First-principles data

Task: estimate the GGA-PBE result for Al4 Cu1 Pt1 Ta2 [Cmmm].
Answer: near-Fermi-level density of states (DOS, window half-width ≈ 0.4 eV) 0.953 states/eV per atom and alloy formation enthalpy from the I4/mmm parent compounds TaCuAl2 and TaPtAl2 28.36 meV per atom

Q: What does DFT-LDA give for Au incorporated on the Cu sublattice in As2 Cu2 Sr1 [I4/mmm] (on 1 of 10 sublattice sites)?
A: The near-Fermi-level density of states (DOS, window half-width ≈ 0.4 eV) is 0.346 states/eV per atom.

Task: estimate the r2SCAN+D3(BJ) result for Mo1 N2 Zr1 [P-6m2].
Answer: near-Fermi-level density of states (DOS, window half-width ≈ 0.4 eV) 0.403 states/eV per atom

Task: estimate the RPBE result for neutral interstitial H in Ir1 O2 [P4_2/mnm] (calculated in a cell of 24 atoms).
Answer: near-Fermi-level density of states (DOS, window half-width ≈ 0.4 eV) 0.439 states/eV per atom

Task: estimate the revPBE result for Ti incorporated on the Ta sublattice in C2 Nb1 Ta1 [P4/mmm] (Ti doping level: 25%).
Answer: near-Fermi-level density of states (DOS, window half-width ≈ 0.4 eV) 0.345 states/eV per atom

Task: estimate the GGA-PBEsol result for Ta incorporated on the Mo sublattice (next to 8 Mo) in Mo3 W1 [Cmmm] (Ta doping level: 3.7%) (remark: doubtful: the k-mesh, or the interpolation on it, may be too coarse).
Answer: near-Fermi-level density of states (DOS, window half-width ≈ 0.4 eV) 0.550 states/eV per atom

Task: estimate the optB88-vdW result for a neutral missing Cu atom (site 2 of 3) in Al6 Cu3 Pt1 [P3m1] (calculated in a cell of 30 atoms).
Answer: near-Fermi-level density of states (DOS, window half-width ≈ 0.4 eV) 0.255 states/eV per atom

Task: estimate the vdW-DF-C09 result for a neutral W-on-Ti antisite (site 2 of 2) in TiWN2 [Cm] (24-atom cell).
Answer: near-Fermi-level density of states (DOS, window half-width ≈ 0.4 eV) 0.205 states/eV per atom